DFT results

Task: estimate the a learned potential (on structures that it relaxed and DFT didn't) result for TiNb5C6 [C2/m] (ion: C, by: vacancy, directions: 1).
Answer: activation energy for carbon migration by the vacancy mechanism along the most favourable path, from a machine-learned interatomic potential 3.80 eV